Computed values

1. atomic Ru adsorbed on Ru(0001) precovered with 9.8 NH per nm², 1.02 nm² cell: RPBE//rev-vdW-DF2 (remark: the same calculation in rev-vdW-DF2 missed its lab check on clean surfaces) formation energy with solid elemental Ru as reference 2.35 eV, weakening of adsorption relative to the clean surface (positive if weaker) 1.12 eV